Q: What does r2SCAN+rVV10 give for a surface W atom (bonded to H and 10 W, and to C of the adsorbate; level with the adsorbate-free surface's top heavy atom; one of 2 alike) beside the adsorbed product of the step Et* → CH2=CH2* + H* (earlier: Et is adsorbed alone) on bare W(110) (coverage 0.88 per nm²) (remark: the product may have lower forms)?
A: The bond length W-H is 2.01 Å, the shortest bond length W-W is 2.69 Å, the longest bond length W-W is 3.16 Å and the bond length W-C (to the adsorbate) is 2.34 Å.